Computed values

## rhombohedral Mo3 Ta4 (R3m)
HSE results
density of states within about 0.2 eV of the Fermi level: 0.711 states/eV per atom

## tetragonal Ca2 Ir4 P3 Zn1 (P4̄m2)
r2SCAN+SOC results
density of states within about 0.4 eV of the Fermi level: 0.362 states/eV per atom

## orthorhombic BeSiN2 (Pna21)
PBEsol0 results
calculated widest gap near the Fermi level: 7.134 eV
calculated gap between filled and empty levels: 7.134 eV

## orthorhombic N2 O1 Ta1 Y1 (Pnma), (1 1 0)-oriented surface, 9.2 Å slab
GGA-PBEsol results
ionization potential: 5.37 eV